Calculated properties

W3TiSe4Te4 (Pmm2) by r2SCAN+rVV10 → density of states within about 0.4 eV of the Fermi level 0.350 states/eV per atom
rhombohedral GaIrCaBa (R3m) by DFT-PBEsol → elastic constant C33 21.66 GPa, elastic constant C44 4.63 GPa, Drude plasma energy (mean over directions) 2.277 eV, Drude plasma energy (in the basal plane) 2.295 eV, Drude plasma energy (along c) 2.240 eV, resistivity times mean free path, ρλ (mean over directions) 33.52 10⁻¹⁶ Ω m²
monoclinic TiP$_{4}$ (C2/m) by rSCAN → density of states within about 0.2 eV of the Fermi level 0.481 states/eV per atom
tetragonal MoTiN (P4/nmm) by PET-OMat-S (machine-learned potential) → elastic constant C44 104.4 GPa, Poisson's ratio (Hill average) 0.285, longitudinal speed of sound in a polycrystal 7.401 km/s, transverse speed of sound in a polycrystal 4.057 km/s, elastic Debye temperature 588.6 K